Simulation summary

r2SCAN+rVV10 gives a vacuum-separated HfO<sub>2</sub> (-111) slab containing 6 cation layers and constructed from the monoclinic structure (space group P21/c) (Hf-site Mg doping in the second metal layer, 1 Mg and 1 vacant O site per 44 Å² of film, uncapped) (remark: this method missed its lab check; includes a move of the O vacancy to the surface) a segregation energy from the film's middle (negative if favorable) of -0.770 eV per Mg.
one-shot HSE06 on r2SCAN+rVV10 orbitals and geometries gives a vacuum-separated ZrO<sub>2</sub> (-111) slab containing 6 cation layers and constructed from the monoclinic structure (space group P21/c) (Zr-site Mg doping in the second metal layer, 1 Mg and 1 vacant O site per 44 Å² of film, uncapped) (remark: the same calculation in r2SCAN+rVV10 missed its lab check; includes a move of the O vacancy to the surface) a segregation energy from the film's middle (negative if favorable) of -0.683 eV per Mg.
one-shot HSE06 on r2SCAN+rVV10 orbitals and geometries gives a free-standing (101) film of 6 cation layers cut from anatase (I41/amd) TiO2 (2×1 cell, bare, doped with 1 Mg for Ti and 1 O vacancy per 39 Å² cell, dopants in the outermost cation layer) (remark: the same calculation in r2SCAN+rVV10 missed its lab check) a segregation energy from the film's middle (negative if favorable) of -0.595 eV per Mg.